Within r2SCAN+rVV10, SrB2O4 in Pbcn, no. 60 is found to have an E_f of -2.95 eV/atom.

SnGe4Te5 in Cm, no. 8 was studied in r2SCAN+rVV10, where its E_f equals -0.08 eV/atom.

TlSbTeSe in R3m, no. 160 was studied in r²SCAN, where its E_f equals -0.32 eV/atom.

Within r²SCAN, Zr2CS MAX phase is found to have an E_f of -1.55 eV/atom.

Within r²SCAN, Zn3CoS4 in I-42m, no. 121 is found to have an E_f of -0.85 eV/atom.

Within r²SCAN, InAlO3 in R3m, no. 160 is found to have an E_f of -2.54 eV/atom.

Ta2AuC in P63/mmc, no. 194 was studied in GGA-PBEsol, where its E_f equals -0.50 eV/atom.

Within r2SCAN+rVV10, WTe2 in R-3m, no. 166 is found to have an E_f of -0.08 eV/atom. Experimentally, WTe2 (Pmn21) has a formation enthalpy of -0.131 eV/atom (single crystal, 298.15 K, fluorine combustion calorimetry).

Within r²SCAN, La4NiOs6Pt in R-3m, no. 166 is found to have an E_f of -0.27 eV/atom.

Within r2SCAN+rVV10, Sr4SiBi4 in P-43n is found to have an E_f of -0.85 eV/atom.

SrMgSn2O6 in R3, no. 146 was studied in r²SCAN, where its E_f equals -2.34 eV/atom.

ZnMo3Te4 in P-1, no. 2 was studied in r2SCANh, where its E_f equals -0.33 eV/atom.

SrLa2Se4 in I-42d was studied in HSE, where its E_f equals -2.29 eV/atom.

Within r2SCAN+rVV10, SrPa2B2O8 in R-3m, no. 166 is found to have an E_f of -3.22 eV/atom.

Within r²SCAN, Ni2Be11 in I-43m, no. 217 is found to have an E_f of -0.23 eV/atom.

Within r²SCAN, TlTiS2 in P63/mmc is found to have an E_f of -1.19 eV/atom.